First-principles data

CaPdH [Pmma] was studied in DFT (r2SCAN), where its net magnetic moment equals 0.00 μB/atom.

PbHg(SCN)₄ [I222] was studied in r²SCAN, of the electrons alone, at long wavelengths, where its refractive index equals 2.025 and its birefringence equals 0.499.

Y₂Pt [Pnma] was studied in DFT (r2SCAN), where its root-mean-square Fermi velocity equals 2.51 10⁵ m/s.

Within DD-r²SCANH with spin-orbit coupling, Ba₂CaCl₆ [P6̄2m] is found to have a calculated band gap of 6.79 eV.

Within r²SCAN, averaged at 300 K, BaMgSnS₄ [I4̄] is found to have a mean hole mass of 1.80 mₑ.

Li4CuCl3 [Pm-3m] (start: r²SCAN) was studied in G0W0 from r²SCAN, where its least direct gap by G0W0 from r2SCAN equals 4.50 eV and its excess of the least direct gap over the band gap by G0W0 from r2SCAN equals 0.07 eV.

Within DFT (r2SCAN), BaTl₂In₂ [I4/mmm] is found to have a volume of 31.8 Å³/atom.

Within DFT (r2SCAN), Mg₂Pd [I4/mmm] is found to have a net magnetic moment of 0.00 μB/atom.

Within DFT (r2SCAN), Lu₃InO₆ [Ia3̄] is found to have a hole mass in the heaviest direction of 6.69 mₑ, a holes' distance to the next band at their edge of 0.03 eV, an electrons' least distance to the next band, among the states near their edge of 2.36 eV, a holes' least distance to the next band, among the states near their edge of 0.00 eV, a distance from the electrons' edge to the other spin's of 0.00 eV and a distance from the holes' edge to the other spin's of 0.00 eV.

neodymium dititanate pyrochlore was studied in DFT (r2SCAN), where its density equals 5.99 g/cm³ and its energy above competing phases equals 45 meV/atom. When Nd2Ti2O7 (P21/m) is measured, the density is 5850 kg/m³.

Within r²SCAN+rVV10, for the best-conducting or the mean polarisation, CaPt₆B₄ [P3̄m1] is found to have an energy of the lowest plasmon for the best-conducting or the mean polarisation of 16.12 eV.

Within DFT (r2SCAN), MoAlSi [P4/nmm] is found to have a volume of 14.3 Å³/atom.

SrCd₂Ge₂ [I4/mmm] was studied in DFT (PBEsol), where its resistivity at 300 K of a square wire 8 nm wide equals 47.8 μΩ cm.

In7Ga3Sn [I4mm] was studied in r²SCAN, from the optical spectrum, where its plasma energy of the free electrons equals 8.53 eV.

zirconium carbosulfide [R3̄m] was studied in phonons alone in PBEsol, at 300 K, where its mean free path of electrons at 300 K equals 7.6 nm.

Within r²SCAN+rVV10, Pb₂CdO₂Cl₂ [C2/m] is found to have a static dielectric constant of 15.1.

Within DFT (r2SCAN), pyrite-type platinum diarsenide is found to have a density of 10.56 g/cm³ and a cohesive energy of 4.40 eV/atom. In experiments on PtAs2 (Pa-3), the density is 10.6 g/cm³ (sperrylite, natural mineral).

Within hybrid DFT (HSE06), Y2ONCl [P3m1] is found to have a calculated least direct gap of 4.13 eV.

PbNbSe₂ [P6̄m2] was studied in anisotropic Eliashberg theory in PBEsol, where its superconducting temperature by anisotropic Eliashberg theory equals 2.0 K.

Within hybrid DFT (HSE06), uranium trioxide [Cmcm] is found to have a calculated band gap of 3.58 eV. In the lab, UO3 (phase not stated) shows a band gap of 2.3 eV.

Ge₇Sb₂Se₁₀ [R3̄m] was studied in rev-vdW-DF2, where its volume equals 25.2 Å³/atom.

FrAlSi₂O₆ [C222₁] was studied in DFT (r2SCAN), where its density equals 3.95 g/cm³.

BaCaLaH₇ [P3m1] was studied in DFT (r2SCAN), where its highest vibration at Γ, without the longitudinal shift equals 1100 cm⁻¹, its frequency of the strongest infrared line equals 513 cm⁻¹, its share of the strongest infrared line in the strength of all equals 36 %, its strength of the strongest infrared line equals 9602 km/mol per formula unit and its strength per volume of all the infrared lines equals 184.35 km/mol per Å³.

Within r²SCAN+rVV10, Rb₂ZrSnTe₄ [Ama2] is found to have a net magnetic moment of 0.00 μB/atom.

Within DFT (r2SCAN), Y2MoO3(SeO3)3 [P-1] is found to have a net magnetic moment of 0.00 μB/atom.

CoAlV₂O₈ [P2] was studied in DFT (r2SCAN), where its static dielectric constant equals 75.1.

Within hybrid DFT (HSE06), NaSrSb [Pnma] is found to have a calculated band gap of 1.73 eV.

CaIn₅N₂ [P3̄m1] (wavelength: 633, thickness: 10) was studied in r²SCAN+rVV10, from the optical spectrum, where its plasma energy of the free electrons equals 4.54 eV.

TbZnSbTe [P3m1] was studied in hybrid DFT (HSE06) (remark: 4f levels left out), where its calculated band gap equals 0.77 eV.

TcBe2 [Fd-3m] was studied in r²SCAN with the coupling to phonons, where its Sommerfeld coefficient γ in r2SCAN equals 4.41 mJ/(mol K²).

Rb2SnCl4 [C2/m] was studied in hybrid DFT (HSE06), where its calculated least direct gap equals 3.70 eV and its calculated band gap with spin-orbit coupling equals 3.35 eV.

Within PBEsol, quasi-harmonic to first order, LaRhGeSi [Cmcm] is found to have a mean linear thermal expansion at 300 K by PBEsol of 9.1 10⁻⁶/K, a mean linear thermal expansion from 300 to 1000 K by PBEsol of 9.7 10⁻⁶/K and a mean Grüneisen parameter at 300 K by PBEsol of 1.57.